DFT results

Task: estimate the PBE+D3(BJ) result for N substituting for S (next to 3 Zr) in HfZrS2Se2 [P3m1] (1 in 8) (remark: doubtful).
Answer: total spin moment ms of the cell 0.101 μB and largest single-site spin moment (m_max) 0.014 μB

Task: estimate the DFT (PBE) result for the Li4Cl3Br (11-20) surface [No. 166] (t_film = 9.3 Å).
Answer: avg. NN distance rNN 2.469 Å, distance between the top and bottom atomic planes of the slab 7.994 Å and min. internuclear distance 2.367 Å

Task: estimate the HSE06@PBE result for β-MgCl2.
Answer: calculated Eg (direct) 6.851 eV
Experiment gives MgCl2 (R-3m) a band gap of 9.2 eV.

Q: What does DFT (PBE) give for neutral Te(Cd) in CdZnTe2 [No. 115] (32-atom supercell, referenced to the pure elements)?
A: The formation enthalpy is 2.22 eV.

Task: estimate the DFT (PBEsol) result for the RbFe2As2 (1 0 1) surface [No. 139] (t_film = 3.6 Å).
Answer: work function Φ 4.22 eV

Task: estimate the r²SCAN+D4 result for Al2PSb [R3m].
Answer: calculated maximum gap around the Fermi energy 0.827 eV and calculated electronic gap between occupied and empty levels 0.827 eV

Q: What does MACE-MPA-0 (machine-learned potential) give for neutral V(Li) in NaLiO [No. 194] (24-atom supercell, referenced to the pure elements)?
A: The formation enthalpy is 2.11 eV.

Q: What does DFT (PBEsol) give for W2MoGe2Si4 [No. 42]?
A: The density of states N(E) averaged over approximately EF ± 0.4 eV is 0.169 states/eV per atom.

Q: What does DFT (PBEsol) give for neutral V(Fe) in bcc Fe [No. 229] (32-atom supercell)?
A: The density of states N(E) averaged over approximately EF ± 0.4 eV is 1.007 states/eV per atom, the spin polarization near EF is 26.17 % and the largest single-site spin moment (m_max) is 2.239 μB.

Task: estimate the DFT (PBE) result for a neutral Cd-on-Zn antisite (site 1 of 2) in Mg2CdZn2O5 [R3m] (30-atom cell, from the pure elements).
Answer: formation enthalpy 1.02 eV

Q: What does r²SCAN+rVV10 give for Ge4SiC [No. 156]?
A: The density of states N(E) averaged over approximately EF ± 0.4 eV is 0.095 states/eV per atom.

Q: What does DFT (PBE) give for the (10-10) surface of HfN [P63/mmc] (8.2 Å film)?
A: The avg. NN distance rNN is 2.220 Å, the distance between the top and bottom atomic planes of the slab is 6.843 Å and the min. internuclear distance is 2.184 Å.

Q: What does DFT (PBEsol) give for the (001) surface of CoNiAl2 [P21] (18.3 Å film)?
A: The calculated band gap is 0.00 eV.

Q: What does PET-OMAD-S (machine-learned potential) give for the rock-salt PbS (1 1 0) surface (t_film = 10.4 Å)?
A: The surface energy per unit area is 0.55 J m⁻².

Q: What does r2SCAN meta-GGA give for the (10-10) surface of ScHf5 [P-62m] (4.8 Å film)?
A: The density of states N(E) averaged over approximately EF ± 0.2 eV is 1.230 states/eV per atom.

Task: estimate the DFT (PBEsol) result for SiGe [No. 8].
Answer: average distance between Ge and its 4 nearest neighbours 2.423 Å